Simulation summary

Cd2Zn (I4/mmm, no. 139) by PET-OMAD-S (machine-learned potential) -> elastic constant C11 64.89 GPa, elastic constant C12 77.88 GPa, elastic constant C13 45.13 GPa, elastic constant C33 97.09 GPa, elastic constant C44 -7.14 GPa
KCuWN2 (P-4m2, no. 115) by PET-OMat-S (machine-learned potential) -> elastic constant C11 51.11 GPa, elastic constant C12 113.3 GPa, elastic constant C13 25.11 GPa, elastic constant C33 79.88 GPa, elastic constant C44 0.83 GPa
SrIn2Si2 (I4/mmm, no. 139) by PET-OMat-S (machine-learned potential) -> elastic constant C11 48.50 GPa, elastic constant C12 53.38 GPa, elastic constant C13 40.79 GPa, elastic constant C33 54.04 GPa, elastic constant C44 1.74 GPa
PbHgSeTe (P3m1, no. 156) by DFT (PBE) (remark: doubtful) -> elastic constant C11 39.34 GPa, elastic constant C12 25.82 GPa, elastic constant C13 27.47 GPa, elastic constant C33 34.42 GPa, elastic constant C44 -1.69 GPa